{"compound": "Co3GeSi2", "space_group": "Cmmm, no. 65", "system": "-2% (010) biaxial strain", "method": "vdW-DF", "net magnetization [μB/atom]": 0.18}
{"compound": "cubic perovskite RuSrO3", "measured": "RuSrO3 (orthorhombic): saturation moment per atom = 0.28 μB (low temperature)", "method": "DFT-PBE", "net magnetization [μB/atom]": 0.34}
{"compound": "MgMnFeO4", "space_group": "Pmn21", "method": "DFT-r2SCAN", "net magnetization [μB/atom]": 0.00}
{"compound": "RuZrPb2O6", "space_group": "P4/mmm, no. 123", "method": "DFT-PBEsol", "net magnetization [μB/atom]": 0.19}
{"compound": "Co3Se4", "space_group": "C2/m", "method": "DFT-PBEsol", "net magnetization [μB/atom]": 0.04}
{"compound": "Ni3Pt", "space_group": "Cmmm, no. 65", "measured": "Ni0.75Pt0.25 (alloy): saturation moment per atom = 0.44 μB", "method": "DFT (LDA)", "net magnetization [μB/atom]": 0.49}
{"compound": "GaAlCo2Ag2O6", "space_group": "Pmm2, no. 25", "system": "FM state", "method": "HSEsol", "net magnetization [μB/atom]": 0.50}
{"compound": "AlCrSr2O5", "space_group": "Ima2, no. 46", "method": "PBE+U", "net magnetization [μB/atom]": 0.00}
{"compound": "V3Mn3Sn2", "space_group": "Pm", "method": "DFT (LDA)", "remark": "doubtful", "net magnetization [μB/atom]": 0.53}
{"compound": "KNaCoF5", "space_group": "C2/m", "method": "PBE+U", "net magnetization [μB/atom]": 0.00}
{"compound": "half-Heusler MnIrSb", "system": "uniaxial strain ε = +2.4% along [001]", "measured": "unstrained MnIrSb (C1_b half-Heusler, F-43m): saturation moment per atom = 1.27 μB", "method": "revPBE", "net magnetization [μB/atom]": 1.03}
{"compound": "FeSr2Sb2O8", "space_group": "C2/m, no. 12", "method": "DFT-r2SCAN", "net magnetization [μB/atom]": 0.00}
{"compound": "Ni3TeO6", "space_group": "R3, no. 146", "system": "antiferromagnetic order between adjacent (10-10) planes", "method": "DFT-r2SCAN", "net magnetization [μB/atom]": 0.00}
{"compound": "NiCoSi2", "space_group": "P4/mmm, no. 123", "system": "same cell size and shape as CoPdSi2", "method": "DFT-PBEsol", "net magnetization [μB/atom]": 0.11}
{"compound": "TiFeBiPbO6", "space_group": "Imm2, no. 44", "system": "-1% (100) biaxial strain", "method": "DFT-PBEsol", "net magnetization [μB/atom]": 0.50}
{"compound": "RuNbPb2O6", "space_group": "P4/mmm, no. 123", "method": "TPSS", "net magnetization [μB/atom]": 0.11}
{"compound": "cubic RuCaO3", "space_group": "Pm-3m, no. 221", "system": "same cell size and shape as SrRuO3", "method": "DFT (LDA)", "remark": "doubtful", "net magnetization [μB/atom]": 0.25}
{"compound": "V3Sb2Se3", "space_group": "P-62m, no. 189", "method": "DFT-PBE", "net magnetization [μB/atom]": 0.46}
{"compound": "Mn7Cr2Ti3", "space_group": "P-3m1, no. 164", "method": "DFT-PBE", "net magnetization [μB/atom]": 0.12}
{"compound": "FeRbCl4", "space_group": "P4/mmm, no. 123", "method": "DFT-HSE06", "net magnetization [μB/atom]": 0.00}
{"compound": "NbHf2TiO8", "space_group": "Pmmm, no. 47", "system": "+2.4% (100) biaxial strain", "method": "SCAN", "remark": "doubtful: the run may have ended in a false, metastable or unconverged electronic or spin state", "net magnetization [μB/atom]": 0.02}
{"compound": "TiNbCo4", "space_group": "F-43m", "system": "+3.6% biaxial strain in the (111) plane, other dimensions held", "method": "DFT-PBEsol", "net magnetization [μB/atom]": 0.30}
{"compound": "α-MoCl3", "system": "-3.6% (001) biaxial strain", "method": "rVV10", "net magnetization [μB/atom]": 0.00}
{"compound": "MnGe3S2Se2", "space_group": "Imm2, no. 44", "system": "-1.5% (001) biaxial strain", "method": "DFT-PBE", "net magnetization [μB/atom]": 0.62}
{"compound": "MnBaP2O7", "space_group": "P-1, no. 2", "method": "DFT-r2SCAN", "net magnetization [μB/atom]": 0.00}
{"compound": "FeMgF4", "space_group": "Cmmm, no. 65", "system": "uniaxially strained by -2.25% along [001], zero transverse strain", "method": "DFT-PBE", "net magnetization [μB/atom]": 0.67}
{"compound": "ScBi2FeO6", "space_group": "R3", "system": "+1% biaxial strain in the (0001) plane", "method": "DFT-PBEsol", "net magnetization [μB/atom]": 0.50}
{"compound": "MnFe2Co9", "space_group": "P4/mmm", "method": "AM05", "net magnetization [μB/atom]": 1.80}
{"compound": "ordered VS1.5Te0.5", "space_group": "P3m1, no. 156", "method": "PBE+D3(BJ)", "net magnetization [μB/atom]": 0.26}
{"compound": "VNb2WO8", "space_group": "Pm, no. 6", "system": "uniaxial strain ε = -1.5% along [100]", "method": "DFT-PBEsol", "remark": "doubtful", "net magnetization [μB/atom]": 0.14}
{"compound": "Cr4NiMgO8", "space_group": "F-43m, no. 216", "system": "+3.6% (111) biaxial strain", "method": "DFT (LDA)", "net magnetization [μB/atom]": 0.90}
{"compound": "BiCr2Ca5O10", "space_group": "I4/mmm, no. 139", "method": "PBE+U", "net magnetization [μB/atom]": 0.00}